First-principles data

an antiparallel bilayer of SnS2 midway between AbC AcB and AbC BaC stacking, sites lettered from the bottom, anions in capitals, doped by two symmetric gates, carriers at 300 K, atoms held fixed by r2SCAN+rVV10 (remark: not checked against measurements) -> electronic free energy relative to AbC AcB stacking with 3×10¹³ holes per cm² 16.27 meV per unit cell, electronic free energy relative to AbC AcB stacking with 1×10¹³ holes per cm² 16.45 meV per unit cell, electronic free energy relative to AbC AcB stacking with 0.3×10¹³ holes per cm² 16.43 meV per unit cell, electronic free energy relative to AbC AcB stacking with no carriers 16.41 meV per unit cell, electronic free energy relative to AbC AcB stacking with 0.3×10¹³ electrons per cm² 16.19 meV per unit cell, electronic free energy relative to AbC AcB stacking with 1×10¹³ electrons per cm² 15.76 meV per unit cell
stack of two oppositely oriented ZrSe2 monolayers halfway between the AbC AcB and AbC BaC arrangements, stacking order: bottom → top, anions: uppercase, doping: symmetric dual gate, carrier temperature: 300 K, geometry: fixed by rev-vdW-DF2 (remark: not checked against measurements) -> electronic free energy relative to AbC AcB stacking with 3×10¹³ holes per cm² 12.91 meV per unit cell, electronic free energy relative to AbC AcB stacking with 1×10¹³ holes per cm² 13.13 meV per unit cell, electronic free energy relative to AbC AcB stacking with 0.3×10¹³ holes per cm² 13.13 meV per unit cell, electronic free energy relative to AbC AcB stacking with no carriers 13.14 meV per unit cell, electronic free energy relative to AbC AcB stacking with 0.3×10¹³ electrons per cm² 13.16 meV per unit cell, electronic free energy relative to AbC AcB stacking with 1×10¹³ electrons per cm² 13.13 meV per unit cell
an antiparallel bilayer of PtSe2 midway between AbC AcB and AbC BaC stacking, sites lettered from the bottom, anions in capitals, doped by two symmetric gates, carriers at 300 K, atoms held fixed by LDA (remark: not checked against measurements) -> electronic free energy relative to AbC AcB stacking with 3×10¹³ holes per cm² 37.73 meV per unit cell, electronic free energy relative to AbC AcB stacking with 1×10¹³ holes per cm² 37.16 meV per unit cell, electronic free energy relative to AbC AcB stacking with 0.3×10¹³ holes per cm² 36.88 meV per unit cell, electronic free energy relative to AbC AcB stacking with no carriers 36.75 meV per unit cell, electronic free energy relative to AbC AcB stacking with 0.3×10¹³ electrons per cm² 36.57 meV per unit cell, electronic free energy relative to AbC AcB stacking with 1×10¹³ electrons per cm² 36.17 meV per unit cell
an antiparallel bilayer of SnSe2 midway between AbC AcB and AbC BaC stacking, sites lettered from the bottom, anions in capitals, doped by two symmetric gates, carriers at 300 K, atoms held fixed by rev-vdW-DF2 with spin-orbit coupling (remark: not checked against measurements) -> electronic free energy relative to AbC AcB stacking with 3×10¹³ holes per cm² 26.12 meV per unit cell, electronic free energy relative to AbC AcB stacking with 1×10¹³ holes per cm² 25.98 meV per unit cell, electronic free energy relative to AbC AcB stacking with 0.3×10¹³ holes per cm² 25.86 meV per unit cell, electronic free energy relative to AbC AcB stacking with no carriers 25.80 meV per unit cell, electronic free energy relative to AbC AcB stacking with 0.3×10¹³ electrons per cm² 25.27 meV per unit cell, electronic free energy relative to AbC AcB stacking with 1×10¹³ electrons per cm² 24.14 meV per unit cell